DFT results

With r2SCAN, we obtain for elpasolite Cs2AgSbCl6 a ΔH_f of -1.51 eV atom⁻¹.
Calculations on a neutral Sc vacancy defect (site 1 of 3) in YSc3AlN5 (Cm) (50-site supercell) with r2SCAN+D3(BJ) (remark: doubtful: the moment doesn't fit the electron count, so bands are partly filled on this k-mesh) yield a net magnetic moment of the simulation cell (spin only) of 2.02 μ_B and a highest spin moment of any atom of 0.594 μ_B.
With LDA, we obtain for the (11-20) surface of CuPt-ordered Ga2AsSb (R3m) (10.6 Å film) (remark: doubtful: it includes the strain energy of another functional's geometry) an E_surf of 0.65 J m⁻².
Calculations on the (11-20) surface of NiCuAl3 (P-3m1) (6.1 Å film) with r2SCAN (remark: doubtful) yield a density of states within about 0.2 eV of the Fermi energy of 0.429 states/eV per atom.
With r2SCAN, we obtain for a (001)-oriented film of CrB (thickness: approx. 7 Å) (remark: doubtful) a density of states within about 0.2 eV of the Fermi energy of 0.909 states/eV per atom.
Calculations on FeCo7 (P-6m2) with MEAM (force field) yield an arithmetic mean of the Voigt and Reuss shear moduli of 77.86 GPa, a polycrystalline Young's modulus (Hill) of 207.3 GPa, a highest Gamma-point phonon wavenumber of the calculated cell of 305.4 cm⁻¹, an enthalpy of mixing ΔH_mix with respect to pure P63/mmc cobalt and P63/mmc iron of -33.01 meV/atom, a polycrystalline Poisson's ratio ν (Hill average) of 0.331 and a longitudinal sound velocity v_l (polycrystalline) of 5.959 km/s.
Calculations on a neutral Sb-on-Ta antisite in TaSbO5 (Pm) (relative to the pure elements, supercell of 28 atoms) with MACE-MPA-0 (machine-learned potential) (remark: doubtful) yield a defect formation enthalpy ΔH_f of 5.63 eV.
With PBE, we obtain for a (110)-oriented surface of CoFe (Pm-3m) (thickness t = 4.0 Å) (remark: doubtful: it includes the strain energy of another functional's geometry) an E_surf of 2.26 J m⁻².
Calculations on a (100)-oriented surface of VS (Pnma) (thickness t = 8.8 Å) with PBE yield a ⟨d_NN⟩ of 2.319 Å, an extent of the slab's atomic coordinates along the surface normal of 8.914 Å and a shortest interatomic distance of 2.287 Å.
With TPSS, we obtain for TaW2MoS8 (P-6m2) a density of states within about 0.4 eV of the Fermi energy of 0.172 states/eV per atom.
With rSCAN, we obtain for a (100)-oriented surface of ordered W0.5Mo0.5Si2 (Cmmm) (thickness t = 9.0 Å) (remark: doubtful: it includes the strain energy of another functional's geometry) an E_surf of 2.31 J m⁻².
With PBEsol, we obtain for a (10-10)-oriented surface of Ti2CO (R-3m) (thickness t = 4.3 Å) an E_surf of 3.16 J m⁻².
With PBE, we obtain for the (001) surface of bcc Fe (Im-3m) (14.2 Å film) a work function of 3.89 eV. Experimentally, it has a work function of 4.4 eV ((001) face, approximate value).
Calculations on a (010)-oriented surface of NbW (Cmmm) (thickness t = 4.5 Å) with WC (remark: doubtful: it includes the strain energy of another functional's geometry) yield an E_surf of 2.90 J m⁻².
With LDA, we obtain for Cd3InGaGeO8 (Cm) an average nearest-neighbor distance around In (CN = 6) of 2.151 Å and an average nearest-neighbor distance around Ga (CN = 6) of 2.106 Å.
Calculations on a (101)-oriented surface of Th2Cu (I4/mcm) (thickness t = 4.4 Å) with PBEsol yield an E_surf of 1.41 J m⁻².
Calculations on a 2D slab of Bi4InSbTe9 (Cm) (2L) with HSE06+D3(BJ) (remark: doubtful) yield an ionization potential (IP) of 5.34 eV.
Calculations on a neutral Zn vacancy in MoSi2-type Ti2Zn (I4/mmm) (27-atom cell, Zn-rich) with PBE yield a defect formation enthalpy ΔH_f of 1.61 eV.
With PBE, we obtain for Sb substituting for Ge in HfGe2TiO8 (Cmmm) (1 in 4) (remark: doubtful) a net magnetic moment of the simulation cell (spin only) of 0.333 μ_B and a highest spin moment of any atom of 0.075 μ_B.
Calculations on a (100)-oriented surface of ordered Ta0.5Nb0.5N (Imm2) (thickness t = 10.1 Å) with PBEsol yield a ⟨d_NN⟩ of 2.121 Å, an extent of the slab's atomic coordinates along the surface normal of 8.595 Å and a shortest interatomic distance of 1.971 Å.
With HSE06@PBE, we obtain for In4AlGaN6 (Cm) a theoretical E_g of 1.22 eV.
With PBEsol, we obtain for the (010) surface of Ti2N2O (Cc) (7.7 Å film) an E_surf of 1.31 J m⁻².
With PBEsol, we obtain for BiSbAsPO8 (Pm) a m_e* of 0.88 mₑ.
Calculations on a 2D slab of MoSeTe (P3m1) (4L) with PBE+D3(BJ) (remark: doubtful) yield a work function of 4.04 eV.